Computed values

At the PBEsol on r2SCAN+rVV10 geometries level, a free-standing (011) film of 8 cation layers cut from polar orthorhombic (Pca21) Hf0.5Zr0.5O2 (polar axis c, Hf and Zr in alternate planes, with 3 HF taken up on each face per 37 Å² cell) (remark: not checked against measurements; sensitive to the arrangement of H) shows a vacuum level at the polarization's positive face minus that at its negative face of -1.37 eV.

According to HSE06 on r2SCAN+rVV10 geometries, a free-standing ZrO2 slab (parent phase: polar orthorhombic Pca21, orientation: (001), cation layers: 8) (polar axis c, with 1 × (OH⁻ added on the positive face and H⁺ added on the negative face) per 27 Å² cell) (remark: not checked against measurements; sensitive to the arrangement of H) has a vacuum level at the polarization's positive face minus that at its negative face of 0.23 eV.

According to LDA on r2SCAN+rVV10 geometries, a free-standing HfO2 slab (parent phase: polar orthorhombic Pca21, orientation: (101), cation layers: 6) (polar axis c, with 1 × (OH⁻ added on the positive face and H⁺ added on the negative face) per 36 Å² cell) (remark: not checked against measurements; sensitive to the arrangement of H) has a vacuum level at the polarization's positive face minus that at its negative face of 0.07 eV.